| formula | space group | method | result |
|---|---|---|---|
| Nb₄Ir₅Zn | P4/mmm | PBEsol | mean density of states in a window of roughly ±0.2 eV centred on EF 0.789 states/eV per atom; polycrystalline shear modulus in the Voigt-Reuss-Hill approximation 110.6 GPa; VRH-averaged elastic modulus E 291.7 GPa; C11 432.3 GPa; C12 141.7 GPa; C13 221.4 GPa |
| Mg3Y3Ir2Zn | P31m | WC | mean density of states in a window of roughly ±0.4 eV centred on EF 0.649 states/eV per atom |